First-principles data

1. SiGeF8 [C2/m]: PBE+D3 (remark: doubtful: it relaxed to a cell whose proportions differ from the given one's by over 8%) calculated band gap E_g 4.09 eV